Simulation summary

## Nb<sub>3</sub>W (space group Pm-3n), +1.12% shear strain between [001] and [110]
optB88-vdW results
average DOS within approximately ±0.2 eV of the Fermi level: 1.236 states/eV per atom
energy difference ΔE with respect to the unstrained lattice: -0.090 meV/atom
shear stress: -0.070 GPa

## NbRu<sub>2</sub> (space group I4/mmm), on the lattice of MoRu2
r²SCAN results
average DOS within approximately ±0.2 eV of the Fermi level: 0.839 states/eV per atom
average band velocity magnitude at E<sub>F</sub>: 4.308 10⁵ m/s
isotropically averaged Drude plasma energy: 6.166 eV
ω<sub>p</sub> (basal plane): 7.026 eV
c-axis Drude plasma frequency: 3.914 eV
direction-averaged ρλ: 7.224 10⁻¹⁶ Ω m²

## CsAuZnTe<sub>2</sub> (space group Cmme)
GGA-PBEsol results
transverse acoustic velocity v<sub>T</sub> in polycrystalline form: 0.875 km/s
elastic-constant Debye temperature T<sub>D</sub>: 91.37 K

## SrGeAs2O8 (space group C2/m)
r2SCAN+D3(BJ) results
remark: without LO-TO splitting
highest phonon wavenumber at q = 0 (without LO–TO splitting): 943 cm⁻¹

## AuSH (space group P-1)
rVV10 results
remark: doubtful: it relaxed to a cell whose proportions differ from the given one's by over 8%
formation energy: -0.07 eV per atom

## SnPb3Se3Te (space group R3m)
HSE results
formation energy: -0.40 eV per atom

## PdZnF<sub>6</sub> (space group R-3)
HSE results
computed E<sub>gap</sub>: 3.73 eV

## Na<sub>2</sub>GaAlO<sub>4</sub> (space group I-4)
AFQMC results
cohesive energy of the solid: 4.942 eV per atom

## InGaS<sub>2</sub> (space group Cm)
rev-vdW-DF2 results
conduction-band effective mass: 0.28 m_e

## Ag2Ni3Sn2 (space group R-3m)
r2SCAN+rVV10 results
computed E<sub>gap</sub>: 0.00 eV

## SeO3 (space group Pnna)
r²SCAN results
formation energy: -0.28 eV per atom
measured: SeO3 (tetragonal, P-421c): formation enthalpy -167 kJ/mol

## RhPSe (space group P2<sub>1</sub>3), at 10 GPa
HSE results
remark: without LO-TO splitting
highest phonon wavenumber at q = 0 (without LO–TO splitting): 437 cm⁻¹

## Nb2WTiC4 (space group Cm)
GGA-PBEsol results
bulk modulus B: 292 GPa

## L12 Ni3Sn (space group Pm-3m), +0.8% uniaxial strain along [001]
r²SCAN results
lowest Γ-point phonon frequency excluding acoustic modes (imaginary reported as negative): 144.1 cm⁻¹

## Zr<sub>8</sub>AgAuIn<sub>2</sub> (space group C2/m), +3% biaxial strain in the (001) plane, other dimensions held
GGA-PBEsol results
remark: doubtful
energy difference ΔE with respect to the unstrained lattice: 24.16 meV/atom

## CaMgO2 (space group Pmmn), +2.4% biaxial strain in the (001) plane, other dimensions held
GGA-PBEsol results
remark: without LO-TO splitting
highest phonon wavenumber at q = 0 (without LO–TO splitting): 506 cm⁻¹

## NbRhNi (space group P6<sub>3</sub>/mmc)
PET-OMat-S (machine-learned potential) results
remark: without LO-TO splitting
highest phonon wavenumber at q = 0 (without LO–TO splitting): 240 cm⁻¹

## Cu<sub>2</sub>IrMg (space group P4/mmm)
r2SCAN+SOC results
cell volume per atom: 13.3 Å³ per atom

## cassiterite (SnO<sub>2</sub>), +1.5% biaxial strain in the (100) plane, other dimensions held
SCAN results
computed direct band gap: 1.315 eV
measured: unstrained SnO2 (tetragonal, P42/mnm): band gap 3.6 eV

## B<sub>4</sub>P<sub>2</sub>AsSb (space group Amm2), at 2.5 GPa
PET-OMat-S (machine-learned potential) results
κ<sub>l</sub>,avg (300 K): 190.7 W/m·K
orientation-averaged phonon thermal conductivity at 300 K for isotopically pure material: 222.8 W/m·K

## ZnCd<sub>4</sub>S<sub>3</sub>Te<sub>2</sub> (space group P1)
r²SCAN results
remark: doubtful
static dielectric constant κ: 10.3

## Al<sub>2</sub>SnGeSe<sub>3</sub>S (space group Cm)
HSE results
computed E<sub>gap</sub>: 0.00 eV

## Ti<sub>2</sub>RhCuAl<sub>2</sub> (space group P-6m2)
TM results
average DOS within approximately ±0.2 eV of the Fermi level: 0.837 states/eV per atom

## Bi<sub>3</sub>SbO<sub>8</sub> (space group P-1)
GGA-PBEsol results
relative permittivity ε<sub>r</sub> (electronic contribution, averaged over directions): 6.548
directionally averaged long-wavelength refractive index: 2.559

## TiTaMoAl (space group Pmmm)
PET-MAD-S 1.6 (machine-learned potential) results
bulk modulus B: 155 GPa

## Ti2MoGa (space group Fm-3m)
MVS results
computed E<sub>gap</sub>: 0.00 eV

## Cd<sub>2</sub>Hg<sub>2</sub>SeS<sub>2</sub>Te (space group Pm), +1% uniaxial strain along [010]
GGA-PBEsol results
remark: without LO-TO splitting
highest phonon wavenumber at q = 0 (without LO–TO splitting): 261 cm⁻¹

## CaZn<sub>3</sub>SeTe<sub>3</sub> (space group R3m), at 6 GPa
HSE results
computed direct band gap: 2.636 eV

## Ca<sub>6</sub>Ni<sub>2</sub>PdIn<sub>3</sub> (space group Cmmm)
PET-OMat-S (machine-learned potential) results
remark: doubtful: it relaxed to a cell whose proportions differ from the given one's by over 8%
formation energy: -0.32 eV per atom

## CsRbGeF<sub>4</sub>Br<sub>2</sub> (space group I-4m2)
r²SCAN results
cell volume per atom: 27.0 Å³ per atom

## HgCdC4N4S4 (space group I-4)
r²SCAN results
remark: doubtful: two programs disagree under PBEsol
cell volume per atom: 20.5 Å³ per atom

## Cd<sub>2</sub>SnSiAs<sub>4</sub> (space group I-42m)
LDA results
average DOS within approximately ±0.2 eV of the Fermi level: 0.098 states/eV per atom